formula & space group & case & method & remark & result & observed \\
\hline
AgGaMg$_{2}$Te$_{4}$ & I$\bar{4}$2m & - & DFT-LDA & without LO-TO splitting & ω$_{max}$(Γ) 269 1/cm & - \\
Ga3Al3N2As4 & P3m1 & on the lattice of In3Al3N2As4 & MACE-MPA-0 (machine-learned potential) & without LO-TO splitting & ω$_{max}$(Γ) 610 1/cm & - \\
HfMg$_{2}$Pt$_{4}$Zr & P4/mmm & - & DFT-LDA & - & density of states N(E) averaged over approximately E$_{F}$ ± 0.2 eV 0.493 states/eV per atom & - \\
Ni$_{4}$Pt & I4/m & -1.5% strain applied along the [110] axis & PBEsol+DMFT & - & computed E$_{gap}$ 0.0 eV & - \\
B$_{2}$NP & P$\bar{4}$m2 & biaxial ε$_{∥}$ = +1.5%, (110) plane & r2SCAN meta-GGA & - & cell parameter a 2.917 angstrom; lattice parameter c 8.286 angstrom; calculated density 3.139 g/cm3; average nearest-neighbor distance 1.765 angstrom; minimum first-shell coordination distance d$_{min}$ of B 1.689 angstrom; longest B bond length in the first coordination shell 1.901 angstrom & - \\
CsGeRbS$_{4}$Th & P2/m & - & MACE-MPA-0 (machine-learned potential) & - & softest optical mode frequency at q = 0 (negative if unstable) -83.61 1/cm & - \\
Al$_{3}$As$_{2}$SbSe$_{3}$Zn$_{3}$ & Cm & - & r2SCAN+D3(BJ)-ATM & - & average electron effective mass 0.15 m_0 & - \\
BaMn$_{2}$Sn$_{2}$ & I4/mmm & - & PBEsol+DMFT & - & largest lasting magnetic moment of any d shell in the paramagnetic regime 3.762 μ_B; largest unscreened (instantaneous) d-shell local moment 3.852 μ_B & - \\
AlBaPdZn & R3m & - & DFT (PBEsol) & - & heat of formation -0.5 eV per atom & - \\
Co$_{2}$Si (dicobalt silicide) & Fm$\bar{3}$m & +2% biaxial (001) strain at constant perpendicular cell length & HSE06 hybrid DFT & - & magnetic moment 0.4 μB/atom & - \\
Ba2ZrPbO6 & I4/m & - & r2SCAN meta-GGA & - & computed minimum vertical band gap 2.491 eV & - \\
LiNbO3-type magnesium titanate & - & - & HSE06 hybrid DFT & - & computed minimum vertical band gap 5.306 eV & MgTiO3 (R-3): band gap 3.7 eV (298 K) \\
LaMg$_{2}$NbO$_{6}$ & I4/m & - & r2SCAN meta-GGA & - & computed minimum vertical band gap 2.171 eV & - \\
GaZr$_{3}$ & Pm$\bar{3}$n & - & PET-OMAD-S (machine-learned potential) & - & atomic volume 20 Å^3/atom & - \\
CoGe$_{2}$PdSi$_{2}$ & R$\bar{3}$m & - & PET-OMat-S (machine-learned potential) & - & elastic stiffness coefficient c$_{44}$ 45.62 GPa; Poisson's ratio (Voigt–Reuss–Hill average) 0.349; speed of sound (longitudinal, polycrystalline) 5.126 km/s; v$_{t}$ (polycrystal) 2.470 km/s; θ$_{D}$^el 330.8 K & - \\
AgCsF$_{6}$Hf & P312 & strained +2.25% in shear between [1$\bar{1}$00] and [11$\bar{2}$0] & r2SCAN meta-GGA & without LO-TO splitting & ω$_{max}$(Γ) 577 1/cm & - \\